{"formula": "Mg3SnSTeSe2", "sg": "Cm, No. 8", "xc": "WC", "average electron effective mass [m_0]": 0.31}
{"formula": "intermetallic Zr6GaBi", "sg": "Pm-3, No. 200", "xc": "GAM", "DOS within ~0.4 eV of E_F [states/eV per atom]": 1.250}
{"formula": "Cu3Au-type NbIr3", "case": "titanium dopant on an iridium site (TiIr), 1 in 24", "xc": "DFT (PBEsol)", "ΔE_sub [eV]": 0.15}
{"formula": "intermetallic IrCo7", "sg": "Fm-3m, No. 225", "case": "copper dopant on a cobalt site (CuCo) (next to 12 Co), 1 in 28", "xc": "PBEsol+DMFT", "largest persistent d-electron local moment in the paramagnet [μ_B]": 0.856, "max. instantaneous d moment [μ_B]": 1.662}
{"formula": "Zr2GaN", "sg": "R3m", "case": "neutral Ga vacancy, 28-atom cell, from the pure elements", "xc": "r2SCAN meta-GGA", "formation enthalpy [eV]": 2.91}
{"formula": "intermetallic Fe5Ni", "sg": "C2/m, No. 12", "xc": "MACE-MPA-0 (machine-learned potential)", "remark": "not the ground state", "average volume per atom [A^3/atom]": 11.6}
{"formula": "barium palladium phosphide (BaPdP)", "sg": "P-6m2, No. 187", "case": "(11-20) surface, 4.2 Å film", "xc": "r2SCAN meta-GGA", "theoretical VBM–CBM gap [eV]": 0.00}
{"formula": "tantalum iridium aluminum antimonide (Ta2Ir2AlSb)", "sg": "I-42d, No. 122", "case": "(110) surface, 4.3 Å film", "xc": "DFT-LDA", "remark": "doubtful: it includes the strain energy of another functional's geometry", "surface energy per unit area [J/m^2]": 2.30}
{"formula": "BaRhIrSn2", "sg": "P4/nmm", "case": "(100) surface, 6.9 Å film", "xc": "DFT (PBEsol)", "DOS within ~0.2 eV of E_F [states/eV per atom]": 0.587}
{"formula": "SiC", "sg": "P3m1, No. 156", "case": "rhodium dopant on a silicon site (RhSi) (site 5 of 5), 1 in 20", "xc": "DFT (PBEsol)", "ΔE_sub [eV]": 4.11}
{"formula": "strontium tungsten oxide (SrWO4)", "sg": "C2/c, No. 15", "case": "nickel dopant on a tungsten site (NiW), 1 in 4", "xc": "r2SCAN+rVV10", "ΔE_sub [eV]": 11.06}
{"formula": "intermetallic ScPtAg", "sg": "P4/nmm, No. 129", "case": "neutral vacancy on the scandium sublattice (VSc), 24-atom cell", "xc": "HSE12s", "DOS within ~0.4 eV of E_F [states/eV per atom]": 0.395}
{"formula": "K2H2Co3V2O10", "sg": "C2/m, No. 12", "xc": "PBEsol+DMFT", "largest persistent d-electron local moment in the paramagnet [μ_B]": 2.823, "max. instantaneous d moment [μ_B]": 2.857}
{"formula": "intermetallic Pt3Cu2Al10", "sg": "I4/mmm, No. 139", "xc": "r2SCAN meta-GGA", "DOS within ~0.4 eV of E_F [states/eV per atom]": 0.345}
{"formula": "intermetallic Ba2Al", "sg": "P-62m, No. 189", "xc": "optB88-vdW", "DOS within ~0.4 eV of E_F [states/eV per atom]": 1.134, "c11 [GPa]": 23.05, "c12 [GPa]": 24.63, "c13 [GPa]": 15.04, "c33 [GPa]": 30.91, "c44 [GPa]": 13.36}
{"formula": "CoPt3Ni4", "sg": "P4/mmm", "case": "Mn substituting for Pt (site 2 of 2), 16.7% Mn", "xc": "PBEsol+DMFT", "largest persistent d-electron local moment in the paramagnet [μ_B]": 3.834, "max. instantaneous d moment [μ_B]": 3.953}